DFT results

tetragonal Mn<sub>3</sub>W<sub>5</sub> in I4/mmm by PBEsol (remark: doubtful) -> aggregate shear-wave velocity V<sub>S</sub> 2.605 km/s, Debye temperature from elastic wave velocities 362.6 K